Simulation summary

Q: What does r2SCAN+U give for lithium hexafluoromanganate(IV) (#164)?
A: The elastic shear modulus is 34.6 GPa, the modulus of elasticity in tension is 85.6 GPa, the Poisson ratio is 0.24, the calculated density is 3.36 g cm⁻³, the modulus of hydrostatic compression is 54.6 GPa and the universal anisotropy is 0.14.

Task: estimate the DFT (r2SCAN) result for TiIrPdCu (#216).
Answer: n(Ti 3d) per atom summed over filled states 2.7, occupied Ti 3d band centre relative to E_F -2.93 eV, n(Ir 5d) per atom summed over filled states 8.1, occupied Ir 5d band centre relative to E_F -3.13 eV, n(Pd 4d) per atom summed over filled states 9.2 and occupied Pd 4d band centre relative to E_F -3.96 eV

Q: What does hybrid DFT (HSE06) give for Sr2ZnBiSb (#36)?
A: The computed energy band gap is 0.7 eV.

Task: estimate the DFT (r2SCAN) result for FeSi3 (#11).
Answer: principal EFG component V_zz at the Fe site 3.78 ×10²¹ V/m² and (V_xx − V_yy)/V_zz at the Fe site 0.94

Q: What does DFT (r2SCAN) give for GaOF (#92)?
A: The K/μ is 2.98, the longitudinal elastic wave velocity (v_l) is 5.10 km s⁻¹, the shear wave velocity is 2.46 km s⁻¹, the mean acoustic wave velocity is 2.76 km s⁻¹, the Debye temperature (Θ_D) is 368 K and the minimum phonon thermal conductivity is 1.1 W/(m K).

Q: What does DFT (r2SCAN) give for V2RuN (#194)?
A: The principal EFG component V_zz at the V site is -1.68 ×10²¹ V/m², the (V_xx − V_yy)/V_zz at the V site is 0.00, the V quadrupolar coupling constant C_Q (absolute value) is 2.11 MHz, the highest NQR transition frequency for V is 0.452 MHz, the principal EFG component V_zz at the Ru site is -4.99 ×10²¹ V/m² and the (V_xx − V_yy)/V_zz at the Ru site is 0.00.

Q: What does r2SCAN+U give for Cu2Mg(PO4)2 (#1)?
A: The formation energy is -2.2 eV per atom.

Task: estimate the DFT (r2SCAN) result for LaNiPd (#187).
Answer: n(Pd 4d) per atom summed over filled states 9.3 and occupied Pd 4d band centre relative to E_F -3.54 eV